Simulation summary

Q: What does LAK give for InZnSc2 (space group Fm-3m, no. 225) (lattice fixed to that of Sc2ZnAl)?
A: The D(E) averaged from about 0.2 eV below to about 0.2 eV above EF is 0.647 states/eV per atom and the average Fermi velocity is 3.288 10⁵ m/s.

Task: estimate the N12-SX result for Bi2InGa (space group R3m, no. 160).
Answer: D(E) averaged from about 0.2 eV below to about 0.2 eV above EF 0.051 states/eV per atom

Q: What does GAM give for Pd2AgSb (space group Fm-3m)?
A: The D(E) averaged from about 0.2 eV below to about 0.2 eV above EF is 0.432 states/eV per atom, the average Fermi velocity is 6.845 10⁵ m/s, the Voigt–Reuss–Hill shear modulus is 35.17 GPa, the polycrystalline Young's modulus (Hill) is 94.54 GPa, the C11 is 117.7 GPa and the C12 is 92.61 GPa.

Task: estimate the r2SCAN result for Ti4Mo (space group I4/m).
Answer: D(E) averaged from about 0.2 eV below to about 0.2 eV above EF 1.493 states/eV per atom, ħω_p (directional average) 3.997 eV, free-carrier plasma energy in the ab plane 3.488 eV, ħω_p,c 4.857 eV, ⟨ρλ⟩ (orientational average) 8.287 10⁻¹⁶ Ω m² and resistivity–mean free path product in the basal plane 11.33 10⁻¹⁶ Ω m²